{"compound": "MgAg₆Al", "space_group": "P4/mmm", "method": "r2SCAN meta-GGA", "density of states within about 0.4 eV of the Fermi level [states/eV per atom]": 0.273}
{"compound": "SrAg2BiF8", "space_group": "P-1", "method": "DFT (PBEsol)", "remark": "doubtful: the average over energy may be far from the value at the Fermi level itself, and can even change the other way", "density of states within about 0.4 eV of the Fermi level [states/eV per atom]": 0.474}
{"compound": "Bi₂Sb₄STe₈", "space_group": "Cm", "method": "r2SCAN+rVV10", "volume [Å³ per atom]": 32.6}
{"compound": "BaLaTi2O5", "space_group": "P4/mmm", "system": "Hf substituting for Ba, 1 in 4", "method": "MGGAC", "density of states within about 0.4 eV of the Fermi level [states/eV per atom]": 0.480}
{"compound": "HfFePtAl", "space_group": "F-43m", "system": "Ga substituting for Al, 1 in 8", "method": "HSE06 hybrid DFT", "remark": "doubtful: the cell isn't fully relaxed", "substitution energy [eV]": -1.40}
{"compound": "SrMg₂Al₂N₄", "space_group": "Cm", "method": "r2SCAN meta-GGA", "median energy of the optical transitions [eV]": 7.717}
{"compound": "CsAuTeSe₂", "space_group": "C2/c", "system": "(001) face, thickness t = 14.5 Å", "method": "OFR2", "theoretical smallest direct gap [eV]": 1.554}
{"compound": "Rb₂OsO₄", "space_group": "I-42m", "system": "(101) face, thickness t = 10.2 Å", "method": "sX-LDA", "theoretical band gap [eV]": 2.02}
{"compound": "CoSn₂ (cobalt distannide)", "space_group": "I4/mcm", "system": "Sb_Sn defect, 1 in every 16 substituted", "method": "r2SCAN meta-GGA", "density of states within about 0.4 eV of the Fermi level [states/eV per atom]": 0.490}
{"compound": "Ca₄Mg₅Sc", "space_group": "P4/mmm", "system": "(110) face, thickness t = 10.7 Å", "method": "DFT (PBEsol)", "work function [eV]": 3.21}
{"compound": "CrSCl (chromium sulfide chloride)", "space_group": "P3m1", "method": "HISS", "magnetic moment [μB per atom]": 1.00}
{"compound": "Ag5Pb2O6", "space_group": "P-31m", "system": "Bi substituting for Ag (3-fold site), 1 in 10", "method": "DFT (PBEsol)", "substitution energy [eV]": -0.65}
{"compound": "CuIn", "space_group": "I4/m", "system": "Inᵢ⁰ defect, 24-site supercell", "method": "r2SCAN+SOC", "density of states within about 0.4 eV of the Fermi level [states/eV per atom]": 0.344}
{"compound": "Y₂Rh₃Cu", "space_group": "R-3m", "method": "DFT (PBEsol)", "density of states within about 0.4 eV of the Fermi level [states/eV per atom]": 0.735, "shear modulus (Hill average) [GPa]": 54.07, "Young's modulus (Hill average) [GPa]": 145.3, "elastic constant C11 [GPa]": 243.8, "elastic constant C12 [GPa]": 115.2, "elastic constant C13 [GPa]": 106.8}
{"compound": "RuIr₂Cu₂Al₄", "space_group": "C2", "system": "Mn_Ru defect, 1 in every 4 substituted", "method": "r2SCAN meta-GGA", "substitution energy [eV]": -0.73}
{"compound": "MgCd₂SSe₂", "space_group": "P3m1", "system": "(11-20) face, thickness t = 7.8 Å", "method": "r2SCAN meta-GGA", "remark": "doubtful: it includes the strain energy of another functional's geometry", "surface energy [J/m²]": 0.58}
{"compound": "Rb₄Sr₈Bi₄O₁₉F", "space_group": "Fmmm", "method": "r2SCAN meta-GGA", "lattice constant a [Å]": 8.585, "lattice constant b [Å]": 12.68, "lattice constant c [Å]": 23.30}
{"compound": "Ga2Ti2O7", "space_group": "P21/c", "system": "(010) surface, 4.9 Å film", "method": "r2SCAN+D3(BJ)-ATM", "theoretical band gap [eV]": 3.21}
{"compound": "LiCaGaF₆", "space_group": "P312", "system": "(11-20) face, thickness t = 10.2 Å", "method": "PBEsol+D3(BJ)", "ionization energy [eV]": 8.52}
{"compound": "MgLa₃Al₂", "space_group": "P-3m1", "system": "Sr_La defect (next to 4 Al and 4 Mg), 1 in every 18 substituted", "method": "r2SCAN meta-GGA", "density of states within about 0.4 eV of the Fermi level [states/eV per atom]": 0.699}
{"compound": "CaGa2SiN4", "space_group": "I-42m", "method": "HISS+SOC", "theoretical smallest direct gap [eV]": 4.332, "hole mass (harmonic mean over directions) [m_e]": 0.894}
{"compound": "PtPd₃P", "space_group": "C2/m", "method": "r2SCAN meta-GGA", "lattice constant a [Å]": 7.810, "lattice constant b [Å]": 7.866, "lattice constant c [Å]": 5.307, "density [g/cm³]": 11.95, "mean distance to the nearest neighbour [Å]": 2.388, "β of the conventional cell [°]": 111.7}
{"compound": "NiSnSb", "space_group": "Pmn21", "system": "(100) surface, 10.3 Å film", "method": "DFT-LDA", "remark": "doubtful: it includes the strain energy of another functional's geometry", "surface energy [J/m²]": 1.10}
{"compound": "PbO₂ (lead(IV) oxide)", "space_group": "Pnnm", "system": "(001) face, thickness t = 8.5 Å", "method": "r2SCAN meta-GGA", "ionization energy [eV]": 6.77}
{"compound": "Ta₄NbW₅", "space_group": "P4/mmm", "method": "DFT (PBEsol)", "bulk modulus [GPa]": 261}
{"compound": "Ru₂RhPt", "space_group": "P4mm", "system": "(110) face, thickness t = 5.7 Å", "method": "BEEF-vdW", "work function [eV]": 5.24}
{"compound": "Ag2SiS3", "space_group": "Cmc21", "method": "DD-r2SCANH", "theoretical widest gap near the Fermi level [eV]": 2.755, "theoretical gap between filled and empty levels [eV]": 2.755}
{"compound": "B3 beryllium telluride", "system": "Rh_Be defect, 1 in every 27 substituted", "method": "PBEsol+DMFT", "largest lasting moment of a d shell in the paramagnet [μB]": 1.794, "largest instantaneous moment of a d shell [μB]": 1.979}
{"compound": "Rb₅AuO₂Po", "space_group": "P4/mmm", "system": "V_Rb⁰ defect (10-fold site), 36-site supercell", "method": "DFT (PBEsol)", "net spin moment of the cell [μB]": 1, "largest spin moment on one atom [μB]": 0.105}
{"compound": "Pb₃SnS₄", "space_group": "P-1", "system": "V_S⁰ defect (next to 4 Pb and 2 Sn), 32-site supercell", "method": "HSE06 hybrid DFT", "theoretical widest gap near the Fermi level [eV]": 0.501, "theoretical gap between filled and empty levels [eV]": 0.501}
{"compound": "Ti₂MnSe₄S₂", "space_group": "C2/m", "method": "r2SCAN+rVV10", "formation energy [eV per atom]": -1.18}
{"compound": "TiW₂Mn", "space_group": "F-43m", "method": "r2SCAN meta-GGA", "bulk modulus [GPa]": 252}